Task: estimate the r²SCAN result for a neutral B vacancy in Mn3B4 (Immm) (site 4i at 0 0 0.43, B-rich).
Answer: energy of formation 1.3 eV

Task: estimate the r²SCAN result for the (100) B-type yttrium(III) oxide surface (terminated by half a plane of O over YO).
Answer: surface relaxation Δz of the outer O atoms (relative to the slab center, outward positive) -0.34 Å

Task: estimate the r²SCAN+rVV10 result for Sr6ZnN (C2/m).
Answer: minimum Sr–N interatomic distance 2.61 Å and minimum Sr–Zn interatomic distance 3.24 Å

Q: What does r²SCAN with HSE06 band edges give for the point defect Ag_Y in YAgSe2 (P2_12_12_1) (remark: further charges may be stable)?
A: The unpaired-spin count for q = -1 is 1 and the unpaired-spin count for q = -2 is 0.00.